First-principles data

CsRbZn2SbP in P-3m1, trigonal / PET-OMat-S (machine-learned potential) / bulk modulus 27 GPa
intermetallic V6CuCo in Pm-3, cubic / BEEF-vdW / formation enthalpy -0.05 eV per atom
Hg2Ge2PAs3 in C2, +1% biaxial strain in the (001) plane / PBEsol / cell volume per atom 24.7 Å³ per atom
intermetallic NiRu6Al in P4/mmm, tetragonal / r2SCAN / bulk modulus 283 GPa